crystal; symmetry; case; method; result
IrCo2NiSi8; No. 160; -; PBE; "calculated density 6.029 g/cm3; average nearest-neighbor distance ⟨dNN⟩ 2.321 Å; lattice parameter along the a axis 3.846 Å; unit-cell parameter c 38.27 Å; average distance from the Ir site to its 8 nearest neighbors 2.456 Å"
KFeSi2O6; No. 15; -; r2SCAN; magnetization M 0.00 μB/atom
Zn2SnGeO6; No. 146; +0.75% biaxial strain parallel to (0001); rigid-ion Morse (force field); volume per atom 10.3 A^3/atom
HfTiZr2O8; P-1; -3% biaxial strain in the (001) plane; r2SCAN; "distance from oxygen to the furthest atom in its first coordination sphere 2.130 Å; (001) out-of-plane strain 2.463 %"
MgZn2SeTe2; No. 44; -1.6% biaxial strain parallel to (001); PET-OMat-S+D3(BJ) (machine-learned potential); "ΔE vs. the undeformed cell 2.491 meV per atom; average of the two in-plane principal stresses (tension taken as positive) -0.918 GPa"
IrAl3; No. 187; -; PBEsol; volume per atom 15.2 A^3/atom
ZrTiN; No. 31; -; PBE; "calculated density 5.917 g/cm3; average nearest-neighbor distance ⟨dNN⟩ 2.152 Å; lattice parameter along the a axis 3.176 Å; unit-cell edge length b 5.217 Å; unit-cell parameter c 5.185 Å; average distance from the Zr site to its 3 nearest neighbors 2.266 Å"
MgCu3O4; P-43m; -; MACE-MPA-0 (machine-learned potential); K0 121 GPa
wurtzite ZnS; -; uniaxial strain ∥ [11-20]: +2.4%; Stillinger-Weber (force field); frequency of the lowest Γ-point optical mode (negative values denote imaginary frequencies) 84.34 cm⁻¹
Pb2ZrSnO6; No. 99; -; LDA; mh* (harmonic average over directions) 1.065 mₑ
MgHgS2; No. 115; cell parameters taken from CdHgS2; PET-OMat-S (machine-learned potential); "stiffness matrix element C44 25.92 GPa; Poisson's ratio from the Hill-averaged bulk and shear moduli 0.297; longitudinal wave velocity of the polycrystalline aggregate 3.768 km/s; transverse wave speed cT in a polycrystalline solid 2.024 km/s; Debye temperature from elastic constants 225.5 K"
matlockite-type PbFBr; -; -; GW (G0W0@PBE); calculated minimum vertical band gap 4.009 eV